Simulation summary

PbSn3Te4 (space group Cmmm) by DFT-r2SCAN => shear modulus (Hill average) 29.50 GPa, Young's modulus (Hill average) 72.19 GPa, Poisson's ratio (Hill average) 0.223, longitudinal speed of sound in a polycrystal 3.502 km/s, transverse speed of sound in a polycrystal 2.090 km/s, elastic Debye temperature 214.7 K